{"compound": "InGaZnO4 (amorphous, low density, 4.75 g/cm³)", "system": "O atom (bonded to 1 Ga and 3 Zn at 1.85 to 2.18 Å), quenched structure 3, no defects", "method": "LAK on r2SCAN geometries", "remark": "such values missed their lab check; a learned potential made the glass", "C_Q (e²qQ/h) of ¹⁷O [MHz]": -3.06}